Computed values

According to optB88-vdW, CdAu2F8 [C2/m] (remark: without LO-TO splitting) has a highest zone-center phonon of 561 cm⁻¹.

According to r2SCAN, monoclinic TaHfSi$_{2}$O$_{7}$ [C2] (remark: without LO-TO splitting) has a highest zone-center phonon of 1178 cm⁻¹.

According to MACE-MPA-0 (machine-learned potential), rhombohedral Al$_{4}$GaPSb$_{4}$ [R3m] ((0001) plane strained biaxially by +2%) (remark: without LO-TO splitting) has a highest zone-center phonon of 379 cm⁻¹.

At the PBEsol level, tetragonal CoLuSi [P4/nmm] (remark: without LO-TO splitting) shows a highest zone-center phonon of 376 cm⁻¹.

At the PET-OMat-S+D3(BJ) (machine-learned potential) level, tetragonal HgAg$_{2}$GeTe$_{4}$ [I$\bar{4}$2m] (+1.5% biaxial strain parallel to (100), zero out-of-plane strain) (remark: without LO-TO splitting) shows a highest zone-center phonon of 207 cm⁻¹.

According to PET-OMAD-S (machine-learned potential), CdHgSe2 [R3m] (remark: without LO-TO splitting) has a highest zone-center phonon of 185 cm⁻¹.

According to r2SCAN, monoclinic MoBa$_{3}$O$_{6}$ [C2/m] (+1.5% biaxial strain parallel to (001), zero out-of-plane strain) (remark: without LO-TO splitting) has a highest zone-center phonon of 741 cm⁻¹.

At the r2SCAN level, tetragonal In$_{2}$HgSrGe [I4mm] (-2.4% biaxial strain parallel to (110), zero out-of-plane strain) (remark: without LO-TO splitting) shows a highest zone-center phonon of 206 cm⁻¹.

At the r2SCAN level, rhombohedral Y$_{3}$LaSr$_{3}$O$_{9}$ [R3] (using the Ba$_{3}$LaY$_{3}$O$_{9}$ cell parameters) (remark: without LO-TO splitting) shows a highest zone-center phonon of 599 cm⁻¹.

According to PBEsol, hexagonal Zn$_{2}$Ir$_{3}$La [P6/mmm] (remark: without LO-TO splitting) has a highest zone-center phonon of 286 cm⁻¹.

At the r2SCAN level, tetragonal Cr$_{2}$YSiP [I4mm] (remark: not the ground state; without LO-TO splitting) shows a highest zone-center phonon of 388 cm⁻¹.

At the PET-OMAD-S (machine-learned potential) level, RuPt2Al4 [R-3m] (-2% uniaxial strain along [0001]) (remark: without LO-TO splitting) shows a highest zone-center phonon of 373 cm⁻¹.

At the SevenNet-l3i5 (machine-learned potential) level, Cs2ScInI4Br2 [P-1] (remark: without LO-TO splitting) shows a highest zone-center phonon of 194 cm⁻¹.

At the r2SCAN level, tetragonal Zn$_{3}$Co [I4/mmm] (using the CoPt$_{3}$ cell parameters) (remark: without LO-TO splitting) shows a highest zone-center phonon of 177 cm⁻¹.

At the r2SCAN level, B2 MnPd [Pm-3m] (-2.4% biaxial strain in the (001) plane) (remark: not the ground state; without LO-TO splitting) shows a highest zone-center phonon of 210 cm⁻¹.

According to PET-OMAD-S (machine-learned potential), hexagonal NbSc$_{2}$B$_{6}$ [P6/mmm] (remark: without LO-TO splitting) has a highest zone-center phonon of 797 cm⁻¹.

At the r2SCAN level, ordered In0.5Al0.25Ga0.25S [P1, #1] (remark: without LO-TO splitting) shows a highest zone-center phonon of 466 cm⁻¹.

According to HSE06, cubic AlNiMnW [F$\bar{4}$3m] (remark: without LO-TO splitting) has a highest zone-center phonon of 333 cm⁻¹.

According to PBEsol, hexagonal AuAgCs$_{2}$Te$_{2}$ [P$\bar{6}$m2] (remark: without LO-TO splitting) has a highest zone-center phonon of 146 cm⁻¹.

At the r2SCAN level, trigonal GeSiC [P3m1] (3 GPa) (remark: without LO-TO splitting) shows a highest zone-center phonon of 758 cm⁻¹.

According to SevenNet-0+D3(BJ) (machine-learned potential), rhombohedral CS$_{14}$ [R$\bar{3}$m] (3 GPa) (remark: without LO-TO splitting) has a highest zone-center phonon of 1354 cm⁻¹.

At the r2SCAN level, Sc3Ni2Zn [P4/mmm] (+2.4% biaxial strain in the (100) plane, other dimensions held) (remark: without LO-TO splitting) shows a highest zone-center phonon of 253 cm⁻¹.

According to r2SCAN, trigonal HfSiCSn [P3m1] (remark: without LO-TO splitting) has a highest zone-center phonon of 868 cm⁻¹.

According to PET-OMAD-S (machine-learned potential), tetragonal Al$_{3}$Co$_{2}$Ru [P4/mmm] (remark: without LO-TO splitting) has a highest zone-center phonon of 401 cm⁻¹.

At the PET-OMAD-S (machine-learned potential) level, tetragonal Ta$_{2}$Ge [I4/mcm] (remark: without LO-TO splitting) shows a highest zone-center phonon of 302 cm⁻¹.

At the HSE12s level, NbMnRuIr [F-43m] (remark: without LO-TO splitting) shows a highest zone-center phonon of 254 cm⁻¹.

According to PET-OMAD-S (machine-learned potential), tetragonal GaCd$_{2}$CuS$_{4}$ [I$\bar{4}$] (remark: without LO-TO splitting) has a highest zone-center phonon of 338 cm⁻¹.

According to r2SCAN+rVV10, PbBi2S4 [R-3m] (remark: without LO-TO splitting) has a highest zone-center phonon of 260 cm⁻¹.

According to r2SCAN, monoclinic ZnCoSi [P2$_{1}$/m] (using the CoAlSi cell parameters) (remark: without LO-TO splitting) has a highest zone-center phonon of 448 cm⁻¹.

At the BEEF-vdW level, cubic IrMo$_{3}$ [Pm$\bar{3}$n] (5 GPa) (remark: without LO-TO splitting) shows a highest zone-center phonon of 276 cm⁻¹.

At the PBEsol level, rhombohedral Cd$_{7}$SeTe$_{6}$ [R3m] (remark: without LO-TO splitting) shows a highest zone-center phonon of 183 cm⁻¹.

At the PBE0+SOC level, orthorhombic CuCsSe [Cmcm] ([100] axis strained uniaxially by +1.2%) (remark: without LO-TO splitting) shows a highest zone-center phonon of 327 cm⁻¹.